Calculated properties

1. NiHfCl₆ in R3̄, #148: r2SCAN+U proportion of the positive part of the thermal expansion coefficient α at room temperature cancelled by phonons with Grüneisen parameter γ < 0, from r2SCAN with a Hubbard U correction 0.0 %, CLTE along the lowest-expansion direction (300 K, r2SCAN+U) 13.6 ×10⁻⁶ K⁻¹, maximum eigenvalue of the thermal expansion tensor at room temperature calculated with r²SCAN+U 24.8 ×10⁻⁶ K⁻¹